Simulation summary

At the DFT-LDA level, niobium(IV) sulfide in Cm, monoclinic shows a density of states within about 0.4 eV of the Fermi level of 0.711 states/eV per atom.

At the HSE12s level, BaSrNi2O6 in Fm-3m (remark: doubtful) shows a density of states within about 0.4 eV of the Fermi level of 0.203 states/eV per atom and a highest zone-centre vibration of the computed cell of 483.0 cm⁻¹.

At the DFT-LDA level, Ni$_3$Sb in P6$_3$/mmc, hexagonal shows a density of states within about 0.4 eV of the Fermi level of 0.815 states/eV per atom.

According to HISS+SOC, Zr$_4$FeCo in I422, tetragonal has a density of states within about 0.4 eV of the Fermi level of 0.571 states/eV per atom.